{"compound": "(-111)-oriented monoclinic HfO2 after surface hydroxylation (2.3 × 10¹⁴ terminal and 2.3 × 10¹⁴ bridging OH groups/cm²)", "system": "C atom (bonded to 3 H and C; one of 3 alike) of intact adsorbed tBuNH2, coverage 0.76 per nm²", "method": "HSE06 ΔSCF on r2SCAN+rVV10 geometries", "remark": "its lab check passed, but had no case like this", "core-level C 1s binding energy (from the vacuum level of the adsorbate-free surface, calibrated to one measured line) [eV]": 290.20}
{"compound": "SiO2(101) (α-cristobalite, single SiOH: 4.9 nm⁻²)", "system": "C atom (in C8H19HfN2O2; bonded to 3 H and N; one of 2 alike) of the adsorbed product of the step O-Hf(NEtMe)3* + AcOH → O-Hf(NEtMe)2(OAc)* + HNEtMe (earlier: Hf(NEtMe)4 binds at O-H and loses NEtMe as HNEtMe), coverage 0.61 per nm²", "method": "HSE06 ΔSCF on r2SCAN+rVV10 geometries", "remark": "its lab check passed, but had no case like this; the product may have lower forms", "core-level C 1s binding energy (from the vacuum level of the adsorbate-free surface, calibrated to one measured line) [eV]": 290.58}